| compound | symmetry | method | remark | (ħω_p,a)² [eV²] | b-axis Drude plasma energy squared [eV²] | (ħω_p,c)² [eV²] |
|---|---|---|---|---|---|---|
| ScPtGa | No. 62 | RPBE | not checked against measurements | 27.0 | 18.6 | 11.9 |